* PbCd3Se2Te2(010) surface (Amm2, no. 38), film 5.0 angstroms in thickness: MS-PBEl electron affinity 4.05 eV
* TlNiO3(001) surface (Pnma, no. 62), film 7.8 angstroms in thickness: HISS (remark: doubtful) electron affinity 6.32 eV
* KLiO (Cmce), (001) surface, 12.8 Å film: r²SCAN electron affinity 1.78 eV
* Sr2Bi2O2S3(010) surface (C2/m, no. 12), film 7.9 angstroms in thickness: SCAN+rVV10 electron affinity 2.61 eV
* SrAuSbTe3(010) surface (P21/m, no. 11), film 11.0 angstroms in thickness: rSCAN electron affinity 3.86 eV
* LiYS2 (I41/amd), (001) surface, 11.0 Å film: HISS electron affinity 2.60 eV
* BaMgS2 (Pnma), (100) surface, 7.1 Å film: HSE06 electron affinity 3.12 eV
* Cs2TeI4 (I4/mmm), (101) surface, 19.3 Å film: PBEsol+D3(BJ) electron affinity 3.25 eV
* ordered GaSe0.5S0.5, arsenic substitutional on sulfur in a sheet, site fraction 1/8: MS-B86bl electron affinity 5.12 eV
* BaTiS4(110) surface (C2/c, no. 15), film 12.7 angstroms in thickness: HSE06 electron affinity 3.07 eV
* TlInF3(010) surface (C2/m, no. 12), film 8.7 angstroms in thickness: PBEsol electron affinity 3.48 eV
* SnPtS2Se2 (C2/m, no. 12), 2D slab, N = 2 layers: rev-vdW-DF2 electron affinity 5.21 eV
* In2Ga4As3Sb3(10-10) surface (P31m, no. 157), film 6.4 angstroms in thickness: HSE06 electron affinity 4.19 eV
* rock salt AgF(001) surface, film 12.2 angstroms in thickness: r²SCAN electron affinity 5.47 eV
* Sb6S4Te5, 2D slab: PBEsol (remark: doubtful) electron affinity 4.36 eV
* CaHfS3 (Pnma), (100) surface, 3.5 Å film: HSEsol electron affinity 4.44 eV